DFT results

## Ta2AlCo5 (C222)
DFT (r2SCAN) results
longest distance from Al to its first shell of neighbours: 2.755 Å

## InGaAlN3 (Cm), (010)-plane biaxial strain: -0.8%
DFT (r2SCAN) results
longest distance from Al to its first shell of neighbours: 1.916 Å
strain normal to the (010) plane: 0.487 %

## ScIn2AlN4 (Amm2), 10 GPa
DFT (r2SCAN) results
longest distance from Al to its first shell of neighbours: 1.942 Å
change in volume: -5.618 %

## Al2NP (Pmc2_1), (010)-plane biaxial strain: -2%
DFT (r2SCAN) results
longest distance from Al to its first shell of neighbours: 1.958 Å
strain normal to the (010) plane: 1.523 %

## nickel trialuminide (C2/m), uniaxial [100] strain of +1%
DFT (r2SCAN) results
longest distance from Al to its first shell of neighbours: 2.838 Å
mean transverse strain: -0.387 %

## GaAl2As3 (Imm2), 1 GPa
DFT (r2SCAN) results
longest distance from Al to its first shell of neighbours: 2.447 Å
change in volume: -1.286 %

## YScAl2N4 (C2/m), (001)-plane biaxial strain: +4.5%
DFT (r2SCAN) results
remark: doubtful: two programs disagree under PBEsol
longest distance from Al to its first shell of neighbours: 2.303 Å

## GaAl2NP2 (Imm2), 1.5 GPa
DFT (r2SCAN) results
longest distance from Al to its first shell of neighbours: 1.877 Å
change in volume: -1.317 %

## Hg2InAlI4 (P1)
DFT (PBEsol) results
longest distance from Al to its first shell of neighbours: 2.581 Å

## GaAl2N3 (Immm), 2 GPa
DFT (r2SCAN) results
longest distance from Al to its first shell of neighbours: 2.049 Å
change in volume: -0.734 %

## ScAl3N4 (Amm2), 5 GPa
DFT (r2SCAN) results
longest distance from Al to its first shell of neighbours: 1.949 Å
change in volume: -2.492 %

## GaAl3P3Sb (Cm), uniaxial [010] strain of -3%
hybrid DFT (HSE06) results
longest distance from Al to its first shell of neighbours: 2.592 Å
mean transverse strain: 0.690 %